Q: What does rev-vdW-DF2 on r²SCAN+rVV10 geometries give for one Bi atom on free-standing monolayer 1T-SnS2 with two S vacancies, one in each face and as close as they can be (remark: the same calculation in r2SCAN+rVV10 missed its lab check)?
A: The Eb at the lowest-energy site, relative to the free atom (positive = bound) is 2.31 eV, the transition-state energy for penetration relative to the free atom is -0.40 eV, the most favorable site energy, adatom on the perfect sheet as reference is -0.89 eV and the transition-state energy for passing through the sheet, relative to an adatom on the pristine sheet is 1.02 eV.

Task: estimate the RPBE on r²SCAN+rVV10 geometries result for an isolated Cu atom on suspended defect-free graphene, strained 4% biaxially in tension (remark: the same calculation in r2SCAN+rVV10 missed its lab check).
Answer: Eb at the lowest-energy site, relative to the free atom (positive = bound) 0.04 eV and transition-state energy for penetration relative to the free atom 7.32 eV

Task: estimate the RPBE on r²SCAN+rVV10 geometries result for one Zn atom on free-standing monolayer h-BN with an isolated B vacancy, rim-substituted by 3 O atoms (remark: the same calculation in r2SCAN+rVV10 missed its lab check).
Answer: Eb at the lowest-energy site, relative to the free atom (positive = bound) -0.15 eV, transition-state energy for penetration relative to the free atom 5.55 eV, most favorable site energy, adatom on the perfect sheet as reference 0.06 eV and transition-state energy for passing through the sheet, relative to an adatom on the pristine sheet 5.45 eV

Task: estimate the r2SCAN result for the H-O interstitial pair in Cu (space group Fm-3m) (108-site cell, pair separation 2.64 Å, 2 common host neighbours, H with 6 and O with 6 Cu neighbours) (remark: not checked against measurements).
Answer: binding energy (positive for attraction) 0.043 eV

Task: estimate the r2SCAN result for the C–C complex, with each C sitting off-centre in its own Ni vacancy, in NiAl (space group Pm-3m) (CsCl type structure, 108-site supercell, 3.43 Å apart, on lattice sites 2.86 Å apart, sharing no host neighbours, each C beside 1 Ni and 4 Al) (remark: not checked against measurements; the lone C has another site of nearly the same energy; may include binding to the vacancy beside C).
Answer: binding energy (positive for attraction) 0.412 eV

Q: What does r²SCAN+rVV10 give for one Zr atom on free-standing monolayer h-BN with a six-atom hole (one ring) whose 6 rim atoms each carry one H (remark: this method missed its lab check)?
A: The Eb at the lowest-energy site, relative to the free atom (positive = bound) is 1.25 eV, the transition-state energy for penetration relative to the free atom is -0.99 eV, the ΔE at the most stable site vs. bulk Zr is 4.70 eV, the energy relative to bulk Zr at the transition state for passing through is 4.97 eV, the most favorable site energy, adatom on the perfect sheet as reference is -0.24 eV and the transition-state energy for passing through the sheet, relative to an adatom on the pristine sheet is 0.03 eV.

Task: estimate the r²SCAN+rVV10 result for Pd adatom on free-standing single-layer hexagonal BN with a four-atom vacancy (one N plus its three nearest neighbours) and 6 O-substituted rim atoms (remark: this method missed its lab check; a site away from the opening is lower).
Answer: Eb at the lowest-energy site, relative to the free atom (positive = bound) 0.81 eV, ΔE at the most stable site vs. bulk Pd 3.63 eV and most favorable site energy, adatom on the perfect sheet as reference 0.48 eV

Task: estimate the r²SCAN+rVV10 result for free-standing defect-free H-phase MoS2 monolayer with one W adatom, at 2% biaxial tensile strain (remark: this method missed its lab check; a lower state that displaces an atom of the sheet isn't counted).
Answer: Eb at the lowest-energy site, relative to the free atom (positive = bound) 4.19 eV and ΔE at the most stable site vs. bulk W 4.17 eV

Task: estimate the PBEsol on rescaled r²SCAN geometries result for the C-H interstitial pair in Ir (space group Fm-3m) (108-site cell, pair separation 2.88 Å, 2 common host neighbours, C with 6 and H with 6 Ir neighbours) (remark: not checked against measurements).
Answer: binding energy (positive for attraction) -0.026 eV

Task: estimate the rev-vdW-DF2 on r²SCAN+rVV10 geometries result for one Sn adatom on unsupported graphene with a divacancy whose 4 edge carbons are replaced in alternation by N and O (remark: the same calculation in r2SCAN+rVV10 missed its lab check).
Answer: Eb at the lowest-energy site, relative to the free atom (positive = bound) 2.59 eV, transition-state energy for penetration relative to the free atom -0.35 eV, most favorable site energy, adatom on the perfect sheet as reference -2.12 eV and transition-state energy for passing through the sheet, relative to an adatom on the pristine sheet 0.12 eV

Q: What does RPBE on rev-vdW-DF2 geometries give for Zr single atom on pristine 1H-phase TaS2 monolayer, free-standing (remark: the same calculation in r2SCAN+rVV10 missed its lab check)?
A: The Eb at the lowest-energy site, relative to the free atom (positive = bound) is 6.55 eV and the transition-state energy for penetration relative to the free atom is -2.61 eV.

Task: estimate the r²SCAN+rVV10 result for one yttrium atom on an unsupported 1H-MoTe2 monolayer with a pair of tellurium vacancies stacked directly above one another in the two faces (remark: this method missed its lab check).
Answer: Eb at the lowest-energy site, relative to the free atom (positive = bound) 5.28 eV, transition-state energy for penetration relative to the free atom -4.22 eV, ΔE at the most stable site vs. bulk Y -0.95 eV, energy relative to bulk Y at the transition state for passing through 0.11 eV, most favorable site energy, adatom on the perfect sheet as reference -3.26 eV and transition-state energy for passing through the sheet, relative to an adatom on the pristine sheet -2.20 eV